DFT results

reaction IrO(hfac)* → Ir(hfac)* + O* on Ir(111), hfac: hexafluoroacetylacetonate by RPBE//rev-vdW-DF2 (remark: the top lies below the separated reactants or products) -> activation energy (E<sub>a</sub>) relative to the adsorbed reactant state -0.73 eV
m-HfO<sub>2</sub>, Sc<sub>Hf</sub>, charge state -1, free-carrier scattering neglected, defect concentration 1 × 10²⁰ cm⁻³, directionally averaged by PBEsol (partly with r2SCAN force constants) + T-matrix and Boltzmann transport (remark: the same calculation in r2SCAN missed its lab check on dopants that give free carriers; the defect's scattering is probably a little low; the host's anharmonic force constants fit less well than usual) -> phonon thermal conductivity at 300 K with defect-induced force-constant changes but no mass difference 12.6 W/(m K)
gaseous RuCp(allyl)⁻, doublet, anion of: (allyl)(cyclopentadienyl)ruthenium by ωB97X-D3(BJ) -> zero point energy (ZPE) 4.141 eV
an isolated pair of neutral Rb and Pb atoms, lowest electronic state found, head-on collision, by centre-of-mass energy by scalar-relativistic ωB97M-V (remark: not checked against measurements; lacks spin-orbit coupling, which matters here) -> r<sub>min</sub>(E = 1 eV) 2.474 Å, r<sub>min</sub>(E = 3 eV) 2.245 Å, r<sub>min</sub>(E = 10 eV) 1.910 Å, r<sub>min</sub>(E = 30 eV) 1.592 Å, r<sub>min</sub>(E = 100 eV) 1.256 Å
Al3Sc [Pm-3m], Ga on Sc's site by LAK + defect scattering theory (remark: not checked against measurements) -> dilute-limit defect resistivity per at.% 13.9 μΩ cm per at.%
amorphous Al<sub>2</sub>O<sub>3</sub> with 7.2×10¹⁴ OH/cm², reaction [C4H9O3P]H* + MoOCl4 → [C4H9O3P]MoOCl3* + HCl at a full inhibitor layer of butylphosphonic acid (bound by BuPO3H2 + OH* → PC4H10O3* + H2O; 5.4 per nm²), 10 Pa gas pressure, 1.11 nm² cell by transition-state theory on HSE06-D3(BJ)//r2SCAN+rVV10 (remark: not checked against measurements; a chelated product may be lower; from a constrained structure, not a true saddle; one patch of a glass that a learned potential made; other bonds change too; the reference layer relaxed to a lower form; the slab has a lower form; the true top may be higher; with estimated vibrations) -> log10 of the net rate per site in s⁻¹ at 250 °C, ignoring competing reactions -10.3, log10 of the net rate per site in s⁻¹ at 400 °C, ignoring competing reactions -8.1, log10 of the net rate per site in s⁻¹ at 550 °C, ignoring competing reactions -6.7
electron-impact dissociative attachment of InCl<sub>2</sub>Br gas forming InCl<sub>2</sub> and Br⁻ by r2SCAN-D4//ωB97X-D3(BJ) (remark: not checked against measurements) -> minimum energy thermochemically required for the reaction at 0 K -0.18 eV
gaseous ClNO2⁻, doublet, much stretched, anion of: nitryl chloride by ωB97X-D3(BJ) -> zero point energy (ZPE) 0.261 eV
polar orthorhombic (Pca21) ZrO<sub>2</sub> with Y on 6.25% of the cation sites and compensating vacancies on 1.56% of the O sites, (111) film, -1% biaxial strain, Zr<sub>30</sub>Y<sub>2</sub>O<sub>63</sub> SQS cell, single domain, axis 1 = long axis, axis 3 ∥ P (fluorite reference) by r2SCAN+rVV10 (remark: not checked against measurements) -> stiffness matrix element C44 83 GPa, stiffness matrix element C55 82 GPa, stiffness matrix element C66 116 GPa
NH<sub>2</sub>/NH<sub>3</sub>-terminated AlN(0001), with NH<sub>2</sub> on 3/4 and NH<sub>3</sub> on 1/4 of the topmost Al atoms, reaction N-H* + Hf(OiPr)4 → N-Hf(OiPr)3* + iPrOH (Hf(OiPr)4 = tetraisopropoxohafnium), 10 Pa gas pressure, 1.00 nm² cell by transition-state theory on ωB97M-V//r2SCAN+rVV10 (remark: r2SCAN+rVV10 missed its lab check on sticking probabilities; a lower path may exist; crowded by its periodic images; the polar slab has an unscreened field) -> activation energy of the reaction from the adsorbed state, from the local Arrhenius slope at 250 °C 0.87 eV, log10[k(250 °C)/s⁻¹] for the adsorbed precursor state reacting 2.9, log10 of the reverse rate constant in s⁻¹ at 250 °C 0.1, decadic logarithm of the reaction probability per incident molecule at 250 °C -3.7
third intermediate in the aqueous cleavage of the Si-N bond of SiF3-NHSi(OH)3 (a cluster model of silicon nitride) by HF2⁻, 3 further explicit waters, etchant at 1 mol/L, associative path; at this point: adduct by ωB97M-V/SMD//B3LYP-D4 -> Wiberg bond order between the central Si and the leaving N 0.43, net atomic charge of the silicon centre from intrinsic atomic orbitals 1.98 e, IAO partial charge of the leaving nitrogen atom -0.97 e, Si-O WBO (newly formed bond) 0.42
disordered fcc Al<sub>0.667</sub>Zn<sub>0.333</sub> alloy by DFT-r2SCAN -> cell parameter a 3.965 Å, mean Al-Al bond length 2.813 Å, mean nearest-neighbour Al-Zn distance 2.798 Å, mean Zn-Zn bond length 2.787 Å
Sc-doped layered hexagonal AlN (8.33% of cation sites, layers held flat), in-plane lattice fixed to that of wurtzite (0001) at +1% biaxial strain, one Al<sub>44</sub>Sc<sub>4</sub>N<sub>48</sub> special quasirandom structure by r2SCAN+rVV10 -> average Bader charge of Al 2.53 e, average Bader charge of Sc 1.85 e, average Bader charge of N -2.47 e
amorphous In-Ga oxide (In:Ga = 2:1), In atom (with a share of the trapped electrons; neighbours O at 2.14, 2.19, 2.31 and 2.36 Å; nearest metal In at 2.84 Å; 1.7 Å from the defect) at an O vacancy (charge 0; the missing O was bonded to 2 In and 1 Ga; nearest metals In at 1.7 Å, In at 1.7 Å, Ga at 2.6 Å, Ga at 3.1 Å and Ga at 3.3 Å) by HSE06 on r2SCAN geometries (remark: such values missed their lab check, which had only other elements; a learned potential made the glass; it may ionize in a larger cell) -> nuclear quadrupole interaction constant C_Q(¹¹⁵In) -321 MHz, quadrupolar asymmetry parameter η<sub>Q</sub> 0.27
an O vacancy with added 2 H near the interface of amorphous HfO2 on amorphous In2O3, 2.0 Å into the amorphous HfO2 from interface 1 by DFT-HSE06 (remark: one site in one model; a lower structure may be missing; the passivant doesn't stay bonded at the defect; binding against interstitial H probably comes from the glass's unlike sites, not an attraction; not checked against measurements) -> binding energy, positive = bound, referenced to 2 separate H interstitial atoms 5.4 Å into the amorphous HfO<sub>2</sub>, at E<sub>F</sub> = E<sub>mid</sub>(a-In<sub>2</sub>O<sub>3</sub>) 0.87 eV
reaction Mo((CH3)3CN)2Cl2(g) + 2 SiH(CH3)3(g) → Mo(s) + 2 SiCl(CH3)3(g) + 2 CH3C(CH2)CH3(g) + 2 H2(g) + N2(g) by ωB97M-V with measured sublimation enthalpies (remark: this method missed its lab check) -> enthalpy of reaction at 298 K -1.32 eV
amorphous indium gallium zinc oxide with an atomic ratio of In:Ga:Zn = 5:1:3, O atom (neighbours In at 2.03 Å (which has 5 O), In at 2.17 Å (5 O), In at 2.36 Å (7 O), In at 2.38 Å (5 O); 1.8 Å from the defect) at an O vacancy holding one H (charge -1; as H on metal; the missing O was bonded to 3 In and 1 Zn; nearest metals In at 1.7 Å, Zn at 2.1 Å, In at 2.5 Å, In at 2.6 Å and In at 3.4 Å) by LAK ΔSCF on r2SCAN geometries (remark: not checked against measurements; a learned potential made the glass; it may ionize in a larger cell; metals trap two of the electrons, and in HSE06 such forms are almost never as stable as charge +1; without the cell's charged background, about 0.2 eV higher per unit of positive charge) -> ΔBE(O 1s) relative to the O mean in the defect-free film -0.92 eV
a free-standing (100) film of 8 cation layers cut from rutile (P42/mnm) GeO2, bare by r2SCAN on r2SCAN+rVV10 geometries (remark: not checked against measurements) -> specific surface energy (mean of both faces) 1.20 J/m², energy above the bulk P42/mnm rutile phase 236.1 meV per cation, absolute vacuum-level difference between the two surfaces 0.00 eV
atomic Pt adsorbed on Pt(111) by optB88-vdW//rev-vdW-DF2 (remark: the same calculation in rev-vdW-DF2 missed its lab check) -> formation energy referenced to solid Pt 1.11 eV
gas-phase dissociative electron attachment e⁻ + InPhCl2 → InPhCl + Cl⁻ by PBE0-D3(BJ)//ωB97X-D3(BJ) (remark: not checked against measurements) -> minimum energy thermochemically required for the reaction at 0 K 0.37 eV
*MoO<sub>2</sub>Cl<sub>2</sub> → *MoO<sub>2</sub>Cl + *Cl on Mo<sub>3</sub>Si(110) (Si-terminated) by optB88-vdW//rev-vdW-DF2 (remark: this method puts whole depositions too far uphill) -> ΔE<sub>rxn</sub> (species adsorbed separately) -0.12 eV
m-phase ZrO<sub>2</sub> (P21/c), Sc dopant at 6.25% of cation sites, O vacancies at 1.56% (charge-compensating) and 3.12% (uncompensated) of O sites, fully relaxed Zr<sub>30</sub>Sc<sub>2</sub>O<sub>61</sub> supercell, one special quasi-random structure by DFT-r2SCAN (remark: not checked against measurements) -> smallest pseudocubic lattice constant 5.157 Å, length of the middle pseudocubic axis 5.203 Å, largest of the three pseudocubic cell lengths 5.324 Å
the gas-phase dissociative electron attachment e⁻ + SiFBrI → SiFBr⁻ + I by PBE0-D3(BJ)//ωB97X-D3(BJ) (remark: not checked against measurements) -> minimum energy thermochemically required for the reaction at 0 K 0.49 eV
lone zinc (Zn) atom on free-standing monolayer h-BN with a six-atom vacancy (one ring) singly H-terminated at each of 6 rim atoms, initial adsorption site, periodic layer of 72 atoms per supercell by HSE06+rVV10 on r2SCAN+rVV10 geometries -> top filled electronic level, measured from the vacuum level on the side where the atom sits -6.24 eV, LUMO energy relative to the vacuum level on the atom's side -1.26 eV